Computed values

Q: What does PBEsol give for Cu4ZnHgSi2Se8 [C2] (remark: doubtful: it includes the strain energy of another functional's geometry)?
A: The energy of mixing from Cu2HgSiSe4 and Cu2ZnSiSe4 in the I-4 structure is 3.808 meV/atom.